Computed values

r²SCAN gives Ga6InP7 (R3m, rhombohedral) (external pressure of 6 GPa) a lowest optical phonon at the zone centre (negative if imaginary) of 40.32 cm⁻¹, a mean electronic relative permittivity of 9.173 and a long-wavelength refractive index (mean over directions) of 3.029.
MACE-MPA-0 (machine-learned potential) gives SnPt6Ta (P4/mmm, tetragonal) a lowest optical phonon at the zone centre (negative if imaginary) of 56.93 cm⁻¹.
GGA-PBEsol predicts that GaLiSeS (I212121, orthorhombic) has a lowest optical phonon at the zone centre (negative if imaginary) of 83.06 cm⁻¹.
r²SCAN gives wolframite-type TaScO4 (uniaxial strain ∥ [100]: -1%) a lowest optical phonon at the zone centre (negative if imaginary) of 115.8 cm⁻¹, a mean electronic relative permittivity of 4.661 and a long-wavelength refractive index (mean over directions) of 2.159.
PET-OMAD-S (machine-learned potential) predicts that Ni6VTiSc4 (C2/m, monoclinic) (external pressure of 15 GPa) has a lowest optical phonon at the zone centre (negative if imaginary) of 61.24 cm⁻¹.
N12 gives BiAuS2 (R-3m, rhombohedral) (-0.75% isotropic strain within the (0001) plane) a lowest optical phonon at the zone centre (negative if imaginary) of 39.82 cm⁻¹, a mean electronic relative permittivity of 8.832 and a long-wavelength refractive index (mean over directions) of 2.972.
PET-OMat-S (machine-learned potential) predicts that Heusler MnCo2Si (Fm-3m) (+0.5% biaxial strain in the (001) plane) has a lowest optical phonon at the zone centre (negative if imaginary) of 237.9 cm⁻¹.
CHGNet 0.3.0 (machine-learned potential) gives Pt2Nb (Immm, orthorhombic) (uniaxially strained by +3% along [010], zero transverse strain) (remark: doubtful: it relaxed to a cell whose proportions differ from the given one's by over 8%) a lowest optical phonon at the zone centre (negative if imaginary) of -75.76 cm⁻¹.
SevenNet-0 (machine-learned potential) predicts that InAuNiPd (Pmmm, orthorhombic) (remark: doubtful: it relaxed to a cell whose proportions differ from the given one's by over 8%) has a lowest optical phonon at the zone centre (negative if imaginary) of 45.50 cm⁻¹.
r²SCAN gives Na2Cs2SeIBr (I4mm, tetragonal) a lowest optical phonon at the zone centre (negative if imaginary) of 15.43 cm⁻¹, a mean electronic relative permittivity of 2.670, a long-wavelength refractive index (mean over directions) of 1.634 and a birefringence (extraordinary less ordinary index) of -0.004.
r2SCAN+D3(BJ) predicts that InGeS3 (C2/m, monoclinic) (-2% isotropic strain within the (001) plane) has a lowest optical phonon at the zone centre (negative if imaginary) of 29.80 cm⁻¹.
r²SCAN gives SnAg5 (P-62m, hexagonal) a lowest optical phonon at the zone centre (negative if imaginary) of 61.31 cm⁻¹.
DFT-LDA predicts that open-framework Si (Si24) (Cmcm, orthorhombic) (uniaxially strained by +1.6% along [010], zero transverse strain) has a lowest optical phonon at the zone centre (negative if imaginary) of 56.76 cm⁻¹.
N12 predicts that RuV2Ti (F-43m, cubic) (external pressure of 9 GPa) has a lowest optical phonon at the zone centre (negative if imaginary) of 236.2 cm⁻¹.
PET-MAD-S 1.6 (machine-learned potential) gives ZrHfCa2SbP3 (Pm, monoclinic) (external pressure of 1 GPa) a lowest optical phonon at the zone centre (negative if imaginary) of 70.38 cm⁻¹.
GGA-PBEsol predicts that B2AsSb (P-4m2, tetragonal) (shear strain of +4.5% between the [100] and [001] directions) has a lowest optical phonon at the zone centre (negative if imaginary) of 152.0 cm⁻¹, a mean lattice thermal conductivity at 300 K of 262.8 W/(m K), a lattice thermal conductivity across the c axis at 300 K of 298.3 W/(m K), a lattice thermal conductivity along the c axis at 300 K of 191.8 W/(m K) and a mean lattice thermal conductivity at 300 K with a single isotope of each element of 334.8 W/(m K).